We ran DFT-PBEsol on Ti₃VRu₄Os₄Ge₄ [P-43m] and found that its ρ_calc is 12.54 g/cm^3, its E_compound − E_competing phases is 46 meV/atom and its DOS(E_F) is 0.18 per eV per atom.